We ran hybrid DFT (HSE06) on BeGaB3O7 (Pnna) and found that its theoretical minimum direct band gap is 6.50 eV, its theoretical electronic band gap Eg with SOC included is 6.38 eV, its crystal density is 4.09 g cm⁻³ and its energy relative to competing phases is 22 meV per atom. We ran hybrid DFT (HSE06) on Li2O (lithium oxide) (Fm-3m) and found that its theoretical minimum direct band gap is 7.16 eV. When Li2BaBi4O12 (R-3) is calculated with hybrid DFT (HSE06), the theoretical minimum direct band gap is 2.90 eV and the theoretical electronic band gap Eg with SOC included is 2.84 eV. We ran hybrid DFT (HSE06) on antifluorite magnesium germanide (Fm-3m) and found that its theoretical minimum direct band gap is 1.75 eV. When it is measured, the smallest direct gap is 1.6 eV (fluorite, Γ15 to Γ1 transition, from optical spectra). We ran hybrid DFT (HSE06) on FeSn2(CN)6 (P-3) and found that its theoretical minimum direct band gap is 4.87 eV. When TaCu3Po3Se (R3m) is calculated with hybrid DFT (HSE06), the theoretical minimum direct band gap is 2.10 eV and the theoretical electronic band gap Eg with SOC included is 1.07 eV. We ran DFT (PBEsol) on ordered CuW0.5Mo0.5O4 (P-1) and found that its theoretical minimum direct band gap is 0.48 eV. When Cd5Ga6O14 (Cmc2_1) is calculated with hybrid DFT (HSE06), the theoretical minimum direct band gap is 2.77 eV. We ran hybrid DFT (HSE06) on Mg4GeBiI (P-3m1) and found that its theoretical minimum direct band gap is 1.54 eV. When Tb4As2Se3 (Cm) is calculated with hybrid DFT (HSE06) (remark: 4f levels left out), the theoretical minimum direct band gap is 1.38 eV and the theoretical electronic band gap Eg with SOC included is 0.60 eV. When alpha-aluminium sulfide is calculated with hybrid DFT (HSE06), the theoretical minimum direct band gap is 4.03 eV. When it is measured, the band gap is 4.1 eV (α, 300 K). When BeSiN2 (beryllium silicon nitride) (Pmc2_1) is calculated with hybrid DFT (HSE06), the theoretical minimum direct band gap is 7.02 eV, the crystal density is 3.28 g cm⁻³ and the energy relative to competing phases is -137 meV per atom. Experimentally, BeSiN2 (wurtzite, P63mc) has a density of 3.24 g/cm³ (X-ray density).